DFT results

* Ra<sub>2</sub>BaZrO<sub>5</sub> in #129: r²SCAN degree of elongation of the equilibrium particle shape 1, equilibrium morphology flatness 1.73, percentage area of the main crystallographic form in the equilibrium habit 49 %, Wulff-shape surface energy Σγ_hkl A<sub>hkl</sub>/ΣA_hkl 0.63 J/m², formation energy ΔE<sub>f</sub> for a 5 nm crystallite -3.033 eV/atom, equilibrium morphology sphericity 0.83
* Ba<sub>2</sub>Ni<sub>2</sub>Br in #187: r²SCAN degree of elongation of the equilibrium particle shape 1, equilibrium morphology flatness 1.3, Wulff-shape surface energy Σγ_hkl A<sub>hkl</sub>/ΣA_hkl 0.51 J/m², formation energy ΔE<sub>f</sub> for a 5 nm crystallite -0.657 eV/atom, equilibrium morphology sphericity 0.96, relative area of the {0001} form in the equilibrium morphology 20 %
* LaEuSb in I4/mmm: r²SCAN+rVV10 degree of elongation of the equilibrium particle shape 1.1, equilibrium morphology flatness 1, Wulff-shape surface energy Σγ_hkl A<sub>hkl</sub>/ΣA_hkl 0.83 J/m², formation energy ΔE<sub>f</sub> for a 5 nm crystallite -0.869 eV/atom, relative area of the {001} form in the equilibrium morphology 15 %
* Eu<sub>2</sub>H<sub>3</sub>I in #164: r²SCAN degree of elongation of the equilibrium particle shape 1.02, equilibrium morphology flatness 1, Wulff-shape surface energy Σγ_hkl A<sub>hkl</sub>/ΣA_hkl 0.41 J/m², formation energy ΔE<sub>f</sub> for a 5 nm crystallite -0.938 eV/atom, relative area of the {0001} form in the equilibrium morphology 15 %